DFT results

We ran PBEsol ΔSCF on r2SCAN+rVV10 geometries on a Zr atom (in C7H12NOZr; bonded to O, N and 5 C, and to 2 O of the surface) of the adsorbed product of the step O-Zr(C5H5)(NMe2)2* + H2O → O-Zr(C5H5)(NMe2)(OH)* + HNMe2 (earlier: ZrCp(NMe2)3 binds at O-H and loses NMe2 as HNMe2) on hydroxylated monoclinic ZrO2(-111) surface (4.5 bridging OH/nm²) (coverage = 0.75/nm2) (remark: its lab check passed, but had no case like this; the product may have lower forms; less sure for a transition metal in a compound) and found that its Zr 3d5/2 core-level shift with respect to the substrate line is -0.17 eV.